Simulation summary

r²SCAN run on Y3Ag [Pnma, #62] finished: bulk modulus = 47 GPa
r2SCAN+U run on Co2Mn3O8 [Pmn21, #31] finished: formation energy = -1.72 eV/atom
PBEsol, with independent particles run on Mo2As3P [Cm, #8], gap: HSE06, wavelength: 365, period: 100, width: 30, height: 150 finished: film's refractive index n at 365 nm = 4.47, film's extinction coefficient k at 365 nm = 2.84
r2SCAN+rVV10 run on BaAg2Sn2(103) [I4/mmm, #139] finished: work function = 3.69 eV
r2SCAN+U run on MgFeVMo3O14 [P21, #4] finished: shear modulus = 27 GPa, Young's modulus = 71 GPa
r²SCAN run on MgPd8 [I4/mmm, #139] finished: volume = 15.0 Å³/atom
r2SCAN+rVV10 run on Ba2CaWO6(100) [I4/m, #87] finished: ionization energy = 5.36 eV
DD-r2SCANH with spin-orbit coupling run on BaPbCl2F2 [P4mm, #99] finished: excess of the least direct gap over the band gap by DD-r2SCANH = 0.27 eV